Calculated properties

Within r²SCAN, Ti2Cr (space group I4/mmm) (+1.5% biaxial strain in the (001) plane) is found to have an average DOS within approximately ±0.2 eV of the Fermi level of 1.603 states/eV per atom, a Fermi velocity averaged over the Fermi surface of 2.499 10⁵ m/s, a strain-induced change in total energy of 4.383 meV/atom and an average in-plane stress (tensile positive) of 3.421 GPa.

Y2NiAl4Si2 (space group I4/mmm, #139) was studied in WC, where its average DOS within approximately ±0.2 eV of the Fermi level equals 0.352 states/eV per atom.